DFT results

| formula | symmetry | functional | highest phonon frequency [cm-1] | highest longitudinal phonon frequency at gamma [cm-1] | mean phonon frequency [cm-1] | Debye temperature of the mean phonon frequency [K] | widest phonon gap [cm-1] | zero point energy [meV/atom] |
|---|---|---|---|---|---|---|---|---|
| LiAuF4 | #15 | r2SCAN meta-GGA | 642 | 642 | 293 | 562 | 90 | 54.5 |